Simulation summary

compound	space group	system	method	remark	result
Bi3Mg4K	R-3m	-	TASK	-	direction-averaged hole mass mh (harmonic mean) 0.286 m_e
In4AuAg	Ama2	-	HISS	doubtful: it includes the strain energy of another functional's geometry	ΔE relative to the P-6m2 configuration -3.019 meV/atom
CuIrCoTi	P4222	-	PET-OMat-S (machine-learned potential)	-	softest optical mode frequency at q = 0 (negative if unstable) -33.83 cm⁻¹
MgPbS2	P3m1	at 4 GPa	GLLB-SC	-	effective mass of electrons 0.58 m_e